Calculated properties

According to r²SCAN on HSE06 geometries, C on N's site next to Mg on Al's site in wurtzite AlN (P63mc) (charge 0, spin 1, about Cs symmetry, nucleus: Al with 3 N at 1.86 to 1.90 Å and 1 C at 1.95 Å, 1.95 Å from the atom with the most spin) (remark: the ground state is unsure; the isotropic part lacks core polarization) has an isotropic ²⁷Al hyperfine coupling a of -26.4 MHz and an axial ²⁷Al hyperfine coupling b (A∥ = a + 2b) of 0.69 MHz.

At the rev-vdW-DF2 level, an ordered monolayer of the thiol C6H5F9S (R-SH → RS* + ½ H2, R = 1H,1H,2H,2H-perfluorohexyl) on (111) face of bare platinum (3.75 molecules per nm², 1 per cell) (remark: this kind of calculation missed its lab check; such tilts were far too large) shows a tilt of the tails from the surface normal of 37 degrees.

According to ωB97M-V/SMD//B3LYP-D4 with no outer waters, the aqueous conversion of [Co(C4H5NO4)(H2O)3] (octahedral, quartet, ligand bound by 1 amine N and 2 carboxyl O) to [Co(C4H5NO4)(H2O)4] (octahedral, quartet, ligand bound by 1 amine N and 1 carboxyl O) (balanced by liquid water; ligand, in any protonation state: L-aspartate) (remark: not checked against measurements) has a standard Gibbs energy change at 25 °C of 20.0 kJ/mol.

At the transition-state theory on r²SCAN+rVV10 level, the etch step (*Si)SiBr3 + Br(g) → *Si• + SiBr4(g) (Br• breaking the last Si-Si back bond; once the site has reacted with 2 HBr) on Si(111):H with one H per top Si (1.15 nm² cell) (remark: this method missed its lab check on barriers; semilocal DFT tends to lower or remove radicals' barriers; the path was followed in a higher electronic state) shows a log10 of the rate constant of crossing the barrier in s⁻¹ (from the adsorbed state, 25 °C) of 2.6, a log10 of the rate constant of crossing the barrier in s⁻¹ (from the adsorbed state, 250 °C) of 6.9 and a log10 of the rate constant of crossing the barrier in s⁻¹ (from the adsorbed state, 600 °C) of 9.2.

According to r2SCAN, migration of the palladium interstitial in α-quartz GeO2 (path: the lowest for long-range travel along one line, charge 0) (remark: not checked against measurements) has a migration barrier of 0.44 eV.

According to ωB97X-D3(BJ), the transition state of the gas-phase protolysis TiCpCl3 + HI → TiCl3I + CpH (singlet path) has a Ti-C distance (breaking bond) of 2.39 Å, a Ti-C Mayer bond order (breaking bond) of 1.64, a H-I distance (breaking bond) of 2.04 Å, a H-I Mayer bond order (breaking bond) of 0.36, a Ti-I distance (forming bond) of 2.86 Å and a Ti-I Mayer bond order (forming bond) of 0.76.

At the r²SCAN+rVV10 level, La:ZrO2, tetragonal P42/nmc, 6.25% cation-site substitution with 1.56% compensating and 3.12% additional uncompensated O-site vacancies (stress-free, one quasi-random Zr30La2O61 cell) shows a mean bond length of O of 2.159 Å.

At the HSE06-D3(BJ)//r²SCAN+rVV10 with a CCSD(T) cluster correction level, the etch step (*O)3Si(OH) + HF(g) + NH3(g) → (*O)3SiF + H2O(g) + NH3(g) (HF replacing OH, with NH3 as the proton's relay) on α-quartz SiO2(10-10) with 7.6 vicinal silanols per nm² (1.31 nm² cell) (remark: not checked against measurements; a proton is already shared or passed in the adsorbed state) shows a co-adsorption energy of both molecules before reaction (negative if bound) of -1.53 eV.

According to HSE06-D3(BJ)//r²SCAN+rVV10, the etch step Cl2(g) → Cl (on a further Ge) + Cl (on a further Ge), with the surface's Ge-Ge and Ge-Ge parted, and Ge-H formed (the first reaction of Cl2 near the Ge-Ge back bond of (*Ge)2GeCl2; once the site has reacted with 1 HCl) on H/Ge(111) at a coverage of one H on every top-layer Ge atom (1.25 nm² cell) (remark: r2SCAN+rVV10 missed its lab check on barriers; a lower path may exist; another bond may react more easily; its electronic state is in doubt) has an activation barrier (from the adsorbed state) of 0.92 eV, a transition-state energy (relative to the separated reactants) of 0.63 eV, a reverse barrier of 1.48 eV and an overall barrier (largest rise from any state to a later one) of 0.92 eV.

At the HSE06 on r²SCAN geometries level, an O atom (bonded to 2 In and 2 Zn; 3.05 Å from the defect) at an O vacancy holding two H (charge 0; as two H on metals; the missing O was bonded to 1 Ga and 3 Zn; nearest metals Zn at 1.9 Å, Zn at 2.0 Å, Zn at 2.5 Å, Ga at 3.2 Å and Zn at 3.3 Å) in amorphous In-Ga-Zn-O (In:Ga:Zn = 2:1:3) (remark: such values missed their lab check; a learned potential made the glass) shows a quadrupole coupling C_Q of ¹⁷O of 2.93 MHz.

According to r2SCAN, a Si dangling bond (backed by two Si and one Ge) with added NH2 near the interface of HfO2/SiO2 on Si0.75Ge0.25(001) strained to Si (0.5 Å into the Si0.75Ge0.25 from interface 1, the upper (001) face of Si0.75Ge0.25 against SiO2) (remark: one site in one model; the site was built around H, so may be tight; a lower structure may be missing; its depth differs with its charge; not checked against measurements) has a binding energy (positive if bound) relative to a free NH2 radical (charge 0 before and after) of 3.88 eV, a binding energy (positive if bound) relative to a free NH2 radical (Fermi level at the VBM of Si0.75Ge0.25) of 3.88 eV, a binding energy (positive if bound) relative to a free NH2 radical (Fermi level at mid-gap of Si0.75Ge0.25) of 3.88 eV and a binding energy (positive if bound) relative to a free NH2 radical (Fermi level at the CBM of Si0.75Ge0.25) of 3.65 eV.

According to HSE06 ΔSCF on r²SCAN+rVV10 geometries, an N atom (bonded to 2 C and Hf; one of 2 alike) of intact adsorbed Hf(NMe2)4 on amorphous HfO2 surface with F at an areal density of 6.7 atoms/nm² (coverage 0.84 per nm²) (remark: not checked against measurements; one small patch, and a learned potential made the glass; the surface is metastable, as it has a lower form) has a core-level N 1s binding-energy shift (relative to N bonded to 2 C and Hf in gaseous Hf(NMe2)4) of 0.81 eV.

According to ωB97X-D3(BJ), the gas-phase protolysis SiH3N(CH3)2 + CH3CH(CH3)OH → SiH3OCH(CH3)2 + HN(CH3)2 has a reaction entropy at 298 K and 1 bar of -2.2 J/(mol K) and a zero-point contribution to the reaction enthalpy of 2.4 kJ/mol.

At the PBE0-D3(BJ)//ωB97X-D3(BJ) level, the gas-phase protolysis Ru(CH2CHCH2)2(cod) + HCOOH → Ru(CH2CHCH2)(HCOO)(cod) + CH3CHCH2 (cod: 1,5-cyclooctadiene) (remark: the same calculation in ωB97M-V missed its lab check on transition metals' reaction enthalpies) shows a reaction enthalpy at 298 K of -18.6 kJ/mol.

According to LC-ωPBE-D3(BJ)/SMD//B3LYP-D4, the acetic acid-assisted hydrolysis of the Si-N bond of Si(OH)3-N(SiH3)2 (a cluster model of silicon nitride) in aqueous solution (3 further explicit waters, etchant at 1 mol/L, associative path) (remark: this method missed its lab check) has a Gibbs energy of the reactant complex relative to the separated reactants (25 °C) of 9.1 kJ/mol, a Gibbs energy of the first transition state relative to the separated reactants (Si-O forms, 25 °C) of 78.6 kJ/mol, a Gibbs energy of the intermediate relative to the separated reactants (adduct, 25 °C) of 53.2 kJ/mol and a Gibbs energy of the product complex relative to the separated reactants (25 °C) of -7.6 kJ/mol.

According to r²SCAN on HSE06 geometries, the Ta_Zr-Sr_Zr associate in m-ZrO2 (charge -2, spin 1/2, about C1 symmetry, nucleus: Zr with 7 O at 2.06 to 2.27 Å, 3.42 Å from the atom with the most spin) (remark: not checked against measurements) has a quadrupole coupling eQVzz/h of ⁹¹Zr of -23.0 MHz.

According to LDA, zinc and tungsten co-doped GaN, hexagonal BN-like polymorph with planarity enforced, 37.5% and 12.5% of cation sites respectively (stress-free, one quasi-random Ga24Zn18W6N48 cell) (remark: the same calculation in HSE06 missed its lab check; an electronic state is unsure; a structure has almost no gap, so the k-mesh may be too coarse) has a calculated band gap (counting any defect levels) of 0.00 eV.

At the PBEsol ΔSCF on HSE06 geometries level, a Ga atom (bonded to 4 N at 1.85 to 1.99 Å; 2.5 Å from the defect's centre; 1.6 Å into the GaN from the interface at the N face (000-1) of GaN) at a Si dangling bond (backed by three N) (charge +1; 0.6 Å into the amorphous Si3N4 from the interface at the N face (000-1) of GaN) in a stack of Si3N4 on polar GaN surfaces (remark: atoms' shifts narrowly missed their lab check; one small model of the interface) shows a core-level Ga 2p binding-energy shift (relative to the mean line inside the GaN without the defect) of 0.85 eV, an initial-state part of the Ga 2p shift (relative to the mean line inside the GaN without the defect) of 0.94 eV and a final-state (screening) part of the Ga 2p shift (relative to the mean line inside the GaN without the defect) of -0.09 eV.

At the PBEsol level, In-substituted Pbca ZrO2 (antipolar orthorhombic), In/(all cations) = 6.25%, compensating O vacancy site fraction = 1.56% (clamped to the polar phase's (001) plane at -2% biaxial strain, in its own lowest orientation, one quasi-random Zr30In2O63 cell) (remark: not checked against measurements) shows a shortest edge of the pseudocubic cell of 4.959 Å, a middle edge of the pseudocubic cell of 5.152 Å and a longest edge of the pseudocubic cell of 5.260 Å.

According to transition-state theory on r²SCAN+rVV10, a single Al adatom at an A step (with a square microfacet) of Mg(0001) (remark: this method missed its lab check on barriers; the adatom is metastable, as it's lower once it enters or rearranges the surface) has a rate per path of hopping along the step's foot (25 °C) of 5600 s⁻¹, a rate per path of hopping along the step's foot (100 °C) of 360000 s⁻¹, a rate per path of hopping along the step's foot (250 °C) of 4.1e+07 s⁻¹ and a rate per path of hopping along the step's foot (400 °C) of 5.7e+08 s⁻¹.

According to ωB97M-V with measured sublimation enthalpies and rev-vdW-DF2's formation energy of the solid, the reaction of gaseous MoI4 with 12 SiHCl3(g) to give solid MoSi2, 6 SiCl4(g), 4 SiCl3I(g) and 6 H2(g) (remark: this method missed its lab check) has a reaction enthalpy at 298 K of -3.99 eV.

At the r²SCAN-D4//rev-vdW-DF2 level, solid Cr(C10H9)2 (C10H9 has SMILES Cc1cc2cccc[c-]2c1) (molecular crystal, space group P21/c, 2 formula units per primitive cell) (remark: the same calculation in rev-vdW-DF2 missed its lab check on differences between like compounds; melting and decomposition are ignored; this method overstates metal-organics' vapor pressures, on average over tenfold) shows a log10 of the vapor pressure in Pa (25 °C) of -2.3, a log10 of the vapor pressure in Pa (100 °C) of 1.5, a log10 of the vapor pressure in Pa (150 °C) of 3.3, a log10 of the vapor pressure in Pa (200 °C) of 4.7 and a sublimation temperature at a vapor pressure of 1 Torr of 389 K.

According to r²SCAN+rVV10, the reaction O-H* + O-SiH(NMe2)2* → (O)2SiH(NMe2)* + HNMe2 (later ligand exchange; following O-H* + SiH(NMe2)3 → O-SiH(NMe2)2* + HNMe2; the grafted Si is bonded to one O of the surface) on α-Al2O3(0001), hydroxylated, 15.3 bridging OH groups/nm² (1.37 nm² cell) (remark: this method missed its lab check on barriers; a higher saddle may lie on the way; a lower path may exist; other bonds change too; the by-product is still bonded) has a reverse barrier (from the adsorbed products) of 0.68 eV.

According to LAK on r²SCAN geometries, a Zn atom (bonded to 4 O at 1.87 to 2.19 Å) in a-InZnO (In:Zn = 1:1) (defect-free, quenched sample 6) (remark: such values missed their lab check; a learned potential made the glass) has a quadrupole coupling C_Q of ⁶⁷Zn of 28.3 MHz.

According to a mean-field microkinetic model on optB88-vdW//rev-vdW-DF2 (worse than guessing on published processes), thermal ALD of W on W(110) from WO2Cl2, then H2O (doses: 10 Pa for 2 s then 100 Pa for 10 s, with 5 s purges) (remark: this model missed its lab check; saturation is unsure, as dense layers rebuild the surface; no growth of W, with solid W17O47 favoured; that may be false, as this functional puts deposition too far uphill) has a net W growth per cycle (100 °C) of 0.00 atoms/nm², a net W growth per cycle (200 °C) of 0.00 atoms/nm², a net W growth per cycle (300 °C) of 0.00 atoms/nm² and a net W growth per cycle (400 °C) of 0.00 atoms/nm².

At the HSE06 on r²SCAN geometries level, a Ga atom (bonded to 4 O; 3.50 Å from the defect) at an O vacancy (charge 0; the missing O was bonded to 2 Ga and 2 Zn; nearest metals Ga at 1.6 Å, Ga at 1.8 Å, Zn at 2.5 Å, Zn at 2.6 Å and Zn at 2.8 Å) in a-GaZnO (Ga:Zn = 2:1) (remark: such values missed their lab check; a learned potential made the glass) shows a quadrupole coupling C_Q of ⁷¹Ga of 15.2 MHz.

At the r²SCAN on HSE06 geometries level, the H_i-Li_Ga associate in wurtzite GaN (charge +1, spin 1, about Cs symmetry, nucleus: Ga with 4 N at 1.91 to 1.96 Å, 3.84 Å from the atom with the most spin, mean of 2 alike) shows a quadrupole coupling eQVzz/h of ⁶⁹Ga of -13.0 MHz and a net spin on the atom (in its Voronoi cell) of 0.000 electrons.

According to r²SCAN+rVV10, an unsupported 10-cation-layer slab model of the rutile (P42/mnm) TiO2 (001) surface (2×2 cell, with 2 × (3 O replaced by 2 N) on each face per 84 Å² cell) (remark: not checked against measurements; these methods wrongly put other TiO2 phases below rutile) has an energy relative to the bulk rutile (P42/mnm) phase and free NH3 and H2O at 0 K of 932.7 meV per cation.

At the r²SCAN+rVV10 level, the reaction HCl(g) → Cl* + H* (dissociative adsorption) at the two atoms of one dimer (bare As and bare As) on clean c(4×4)β-reconstructed AlAs(001) surface (the dimer is the middle one of its block, 1.28 nm² cell) (remark: not checked against measurements) shows an adsorption energy before reaction (negative if bound) of -0.20 eV and a reaction energy (from the separated reactants to the product) of 0.51 eV.

According to HSE06 band edges on the r²SCAN+rVV10 line-up, a shorted MIM capacitor with a wurtzite Al0.67Sc0.33N(0001) dielectric and Mo(110) electrodes (8 cation planes thick, ordered alloy with zigzag chains of the rarer cation, bcc Mo strained to fit the film, abrupt single-domain model, with 1/3 N removed and 1/3 O added for each outermost cation at its top interface, polarized away from the top interface) (remark: this method missed its lab check) has an electron barrier (interface that the polarization points away from) of 1.40 eV, an electron barrier (interface that the polarization points toward) of 1.77 eV, a hole barrier (interface that the polarization points away from) of 2.88 eV and a hole barrier (interface that the polarization points toward) of 2.51 eV.

At the HSE06 on r²SCAN geometries level, Ge:Mg (Fd-3m, [Mg] = 6.8×10²⁰ cm⁻³, 1.56% of Ge sites) (periodic array of neutral dopants, at the undoped r2SCAN lattice, no spin-orbit coupling, conduction band edge taken at L) (remark: not checked against measurements; the band edge that is followed isn't the host's outermost in this method) shows a calculated band gap of the undoped host of 0.734 eV.

At the RPBE//rev-vdW-DF2 level, the reaction Cu(cyclo[CCHCHCHCH])(P(CH3)3)* → Cu(P(CH3)3)* + cyclo[CCHCHCHCH]* on Al-terminated θ-CuAl2(001) (remark: no saddle, as the path falls straight to the products) shows an energy of the proposed path's top above the adsorbed reactant of 0.15 eV.